Computed values

compound  space group  method  result
RbCs2AsO4  Imm2  r²SCAN  conduction-band density-of-states effective mass 0.46 m0; effective density of states in the conduction band at 300 K 7.9e+18 per cm³; energy difference between the first and second conduction bands 1.56 eV; effective mass of a hole (m*_h) 9.3 m0; effective hole mass for density of states calculations 13 m0; valence band effective density of states N_v at 300 K 1.2e+21 per cm³
Sn2PtY  P4/nmm  r²SCAN  electronic DOS at the Fermi energy 0.29 per eV per atom